Computed values

Task: estimate the r2SCAN result for KNa4Ca4(AsO4)4F (I4/m).
Answer: bulk modulus B0 72 GPa

Task: estimate the PBEsol result for ReTa4Si3 (I4/mcm, #140).
Answer: bulk modulus B0 245 GPa